Simulation summary

Q: What does r²SCAN+D3(BJ) give for Bi2In2GaSbSe9 (space group Cm) (remark: doubtful: the cell and its end members may not have kept one structure)?
A: The ΔE_mix vs. C2/m Bi2In2Sb2Se9 and C2/m Bi2In2Ga2Se9 is 0.086 meV/atom.